* CuAgF4 (C2/c, no. 15): r2SCAN formation enthalpy -1.51 eV/atom
* RbSb2S4 (P-1, no. 2): r2SCAN+rVV10 formation enthalpy -0.63 eV/atom
* titanium pyroarsenate (P2_1/c, no. 14): r2SCAN formation enthalpy -1.90 eV/atom
* Ga2CrTa3C2 (P3m1, no. 156): r2SCAN formation enthalpy -0.45 eV/atom